Calculated properties

LiRuGa2 [Fm-3m], (110) surface, 10.7 Å film | DFT (PBEsol) | DOS within ~0.2 eV of EF: 0.465 states/eV per atom